DFT results

At the r2SCAN+rVV10 level, a surface C atom (bonded to 3 Si, and to O of the adsorbate; level with the adsorbate-free surface's top heavy atom) beside reacted O2 (turned into HO2 (with H from the slab, on C)) on 4H-SiC(0001̄):H (one H on every first-layer C) (coverage 1.02 per nm²) (remark: other products may be lower) shows a shortest C–Si bond length of 1.90 Å, a largest bonded C–Si distance of 1.91 Å and a d(C–O_ads) of 1.43 Å.
According to LAK on r2SCAN geometries, an O atom (bonded to 2 In and 2 Zn; 2.49 Å from the defect) at interstitial H (charge +1; as a hydroxyl; nearest metals Zn at 2.6 Å, In at 2.6 Å, In at 2.7 Å, In at 2.7 Å and In at 2.8 Å) in amorphous In-Ga-Zn oxide (In:Ga:Zn = 5:1:3) (remark: such values missed their lab check; a learned potential made the glass) has a ¹⁷O QCC (C_Q) of -1.26 MHz.
According to rev-vdW-DF2, Co(acac)2* on Al/Co-terminated CoAl(110) (acac: acetylacetonate) (remark: this method missed its lab check; the program warned about an electronic state) has an adsorption energy ΔE_ads (exothermic negative) of -3.23 eV.
At the RPBE level, diffusion of the Ti vacancy along the Σ11 (113)[1-10] symmetric tilt grain boundary in rock-salt TiN (remark: not checked against measurements; not relaxed in its magnetic state) shows a migration barrier along [11̄0] of 1.24 eV, a minimum migration barrier over directions, relative to the bulk value of -2.30 eV and a migration barrier in the easiest direction minus the bulk's, plus the segregation energy of -2.67 eV.
At the DFT (r2SCAN) level, an O vacancy with added F near the Al₂O₃/4H-SiC(0001) interface (0.8 Å into the amorphous Al2O3 from interface 1, the Si face, (0001), of 4H-SiC against Al2O3) (remark: one site in one model; a lower structure may be missing; not checked against measurements) shows a binding energy (positive if bound) relative to interstitial F 2.8 Å into the amorphous Al2O3 (Fermi level at the VBM of 4H-SiC) of 2.68 eV.
At the DFT (r2SCAN) level, C migration by the vacancy mechanism in HfSiO4 in I41/amd (path: the lowest for long-range travel along one line, on O's site, paired with a vacancy of O, charge -2) (remark: a rival form or path lies close; not checked against measurements) shows an Em(ΔV/V0 = -1.5%, hydrostatic strain) of 3.935 eV, an Em(ΔV/V0 = +1.5%, hydrostatic strain) of 3.622 eV, a migration barrier Em (ε_biaxial = -2%, (001) plane) of 3.792 eV, a migration barrier Em (ε_biaxial = +2%, (001) plane) of 3.656 eV, a migration energy at -1% strain under uniaxial stress along [100], most favorable orientation of 3.790 eV and a migration energy at +1% strain under uniaxial stress along [100], most favorable orientation of 3.762 eV.
At the r2SCAN+rVV10 level, one Si atom on free-standing h-BN monolayer with a V4 pore (one N plus three neighbours removed) whose 6 rim atoms each bond one H (remark: not checked against measurements; roughly relaxed, and needn't be a minimum or a saddle) shows a constrained energy at the widest channel's bottleneck relative to the free atom of 0.80 eV.
At the PBEsol ΔSCF on r2SCAN+rVV10 geometries level, an O atom (in OH; bonded to H, and to 4 Cu of the surface) of the adsorbed product of the step H2O → OH* + H* (H2O dissociates at a bond to H) on bare Cu(100) (coverage 0.99 per nm²) (remark: the product may have lower forms) shows an O 1s binding energy (referenced to the Fermi level, calibrated to one measured line) of 531.51 eV.
At the hybrid DFT (HSE06) level, ferroelectric orthorhombic ZrO₂ (space group Pca21) with 3.12% of the anion sites occupied by Se (stress-free, Zr32O62Se2 cell) (remark: not checked against measurements) shows a computed band gap (counting any defect levels) of 3.13 eV.
According to rev-vdW-DF2//r2SCAN+rVV10, the reaction N-SiH(NH2)(NMe2)* + NH3 → N-SiH(NH2)2* + HNMe2 (co-reactant's ligand exchange; following N-H* + SiH(NMe2)3 → N-SiH(NMe2)2* + HNMe2 and then N-SiH(NMe2)2* + NH3 → N-SiH(NH2)(NMe2)* + HNMe2; the grafted Si is bonded to one NH of the surface) on (0001) face of β-Si₃N₄ bearing 6.0 NH₂ and 6.0 NH per 100 Å² (1.50 nm² cell) (remark: r2SCAN+rVV10 missed its lab check on barriers) has a barrier height ΔE‡ referenced to the adsorbed reactant state of 1.32 eV, a transition-state energy relative to the separated reactants of 0.99 eV and a back-reaction barrier from the surface-bound products of 1.19 eV.
At the RPBE on r2SCAN geometries level, La diffusing by the vacancy mechanism in Ti₂N in #136 (on Ti's site, paired with a vacancy of Ti, rich limits set by the pure elements or spontaneous vacancies, ignoring other compounds) (remark: the same calculation in r2SCAN missed its lab check; diffusion in real samples may be far faster) shows a Q with thermal equilibrium vacancies (Ti-rich limit) of 5.08 eV and a Q with thermal equilibrium vacancies (N-rich limit) of 3.30 eV.
According to HSE06 on r2SCAN geometries, GaAlAs₂ in the P-4m2 structure with 6.25% Se occupancy of the As sublattice (1.4×10²¹ cm⁻³) (ordered alloy, periodic array of neutral dopants, at the undoped r2SCAN lattice, no spin-orbit coupling) (remark: not checked against measurements) has a rigid-band Fermi level above the CBM of the pristine host at the same electron density of 0.515 eV and a D(EF) for rigid bands of the pure host at matched electron density of 7e+21 per eV per cm³.
According to DFT (PBEsol), tetragonal (P42/nmc) HfO2 with Lu on 6.25% of the cation sites and compensating vacancies on 1.56% of the O sites (clamped to the polar phase's (111) plane at +2% biaxial strain, in its own lowest orientation, one quasi-random Hf30Lu2O63 cell) (remark: the same calculation in r2SCAN+rVV10 missed its lab check; the tetragonal cell is distorted, and is tetragonal only on average) has an energy relative to the polar o-phase (Pca2_1) film of 15.3 meV per formula unit.
At the r2SCAN+rVV10 level, the band of the O-H stretch of weakly hydrogen-bonded OH bonded to Si (the higher in wavenumber of 2 such; 3 modes per cell) at the reacting site before the step O-H* + SiMe3Cl → O-SiMe2Cl* + CH4 on SiO₂(101) (α-cristobalite, 4.9 single silanols/nm²) (1.6 nm² cell) (remark: such values missed their lab check in r2SCAN+rVV10) shows an intensity-weighted band center in the harmonic approximation of 3772 cm⁻¹ and a harmonic frequency with H replaced by D of 2747 cm⁻¹.
At the hybrid DFT (HSE06) level, a near-interfacial V_Ge center in a HfO₂-on-Ge(001) stack (4.7 Å into the Ge from interface 1, the upper (001) face of Ge against HfO2, at a site bonded to 4 Ge) (remark: one site in one model) shows a net magnetic moment (spin only) in charge state -4 of 0.00 μ_B and a smallest Ge-Ge interatomic distance across the vacant site (charge state -4) of 2.97 Å.
At the HSE06 on r2SCAN geometries level, an extra Sn atom in amorphous SiOCN with 11% H (charge +2, Fermi level at mid-gap, mean over cells' lowest sites) (remark: not checked against measurements; the glass is a bond-switching model) shows a solution energy relative to a free tin atom of 0.06 eV.
At the harmonic transition-state theory on r2SCAN+rVV10//rev-vdW-DF2 level, the reaction Ti(N(CH3)2)3(Cp)* → Ti(cyclo[CCHCHCHCH])(N(CH3)2)3* + H* on Si-terminated C54-TiSi2(111) precovered with 17.6 Ti per nm² (1.82 nm² cell) (remark: the same calculation in rev-vdW-DF2 missed its lab check on clean surfaces' barriers; the program warned about an electronic state; an adsorbed state may be short-lived; may be too fast, as any rise to the separated fragments isn't counted) shows a log10(kf/s⁻¹) at 200 °C of 13.0, a log10(kf/s⁻¹) at 300 °C of 13.1 and a log10(kf/s⁻¹) at 400 °C of 13.1.
At the r2SCAN+rVV10 level, initially bare Nb(110), after adsorbing 1.1 F per nm² (0.92 nm² cell) (remark: this method missed its lab check on level shifts) shows a work function of 4.62 eV and a shift in work function (ΔΦ) caused by the surface modification of -0.07 eV.
At the transition-state theory on r2SCAN+rVV10 level, a single Pt adatom on a bare wurtzite ZnO (101̄0) slab (remark: this method missed its lab check on barriers; the adatom is metastable, as it's lower once it enters or rearranges the surface) shows a single-path hopping rate in the most favorable direction at 25 °C of 1100 s⁻¹, a single-path hopping rate in the most favorable direction at 100 °C of 69000 s⁻¹, a single-path hopping rate in the most favorable direction at 250 °C of 7.6e+06 s⁻¹ and a single-path hopping rate in the most favorable direction at 400 °C of 1e+08 s⁻¹.
At the DFT (r2SCAN) level, an In atom (bonded to 6 O; 3.97 Å from the defect) at an O vacancy holding one H (charge +1; as H on metal; the missing O was bonded to 2 In, 1 Ga and 1 Zn; nearest metals In at 2.0 Å, In at 2.1 Å, Ga at 2.7 Å, Zn at 2.9 Å and Zn at 3.0 Å) in In-Ga-Zn oxide (amorphous, 3:2:1 metal atomic ratio) (remark: not checked against measurements; a learned potential made the glass; without the cell's charged background, about 0.2 eV higher per unit of positive charge; with the core hole its sign may differ) shows an initial-state ΔBE(In 1s) vs. the In mean in the defect-free film of -0.26 eV and an In 1s BE shift (initial state only, same atom, defective minus pristine) of -0.09 eV.
According to HSE06 ΔSCF, an O atom (bonded to 2 Ga at 1.81 to 1.86 Å and 1 Zn at 1.96 Å; 4.5 Å from the defect's centre; 2.3 Å into the amorphous In3GaZn2O8 from the interface) at an O vacancy with added NH (charge 0; 1.1 Å into the amorphous In3GaZn2O8 from the interface) in a stack of amorphous In₃GaZn₂O₈ with an amorphous Al₂O₃ overlayer (remark: atoms' shifts narrowly missed their lab check; one small model of the interface) has a ΔBE(O 1s) vs. the interior mean of defect-free amorphous In₃GaZn₂O₈ of 0.36 eV.
According to optB88-vdW//rev-vdW-DF2, the reaction Ir(EtCp)(CO)2* + O* → Ir(CO)2* + cyclo[C(CH2CH3)(O)CHCHCHCH]* on Ir(111) precovered with 7.4 O per nm² (1.61 nm² cell) (remark: the same calculation in rev-vdW-DF2 missed its lab check on clean surfaces' barriers; the barrier may be too low, as DFT didn't follow the whole path; DFT didn't follow the whole path) has an Ea relative to separately adsorbed reactants of 1.61 eV.
According to DFT (r2SCAN), an α-In2Se3-type monolayer of Ga2Se2Te (Se-Ga-Te-Ga-Se from the bottom) (relaxed from a polar start, fourfold metal below and sixfold above) (remark: not checked against measurements; rough, as the gap is nearly or fully closed; the polar form is unstable; another form is lower than the polar one) has a VBM relative to the vacuum level above of -5.370 eV and a conduction band minimum relative to the top vacuum level of -5.256 eV.
According to RPBE, V_O near the HfO₂/Si(001) interface (1.1 Å into the amorphous HfO2 from interface 1, the upper (001) face of Si against HfO2, total charge 0, reaction: the O vacancy + H2 → 2 H on its cations) (remark: one path at one site in one model; the bonds that change differ from those named; the reactants have a lower arrangement; not checked against measurements) has a reaction energy ΔEr (EFS − EIS) of -0.41 eV.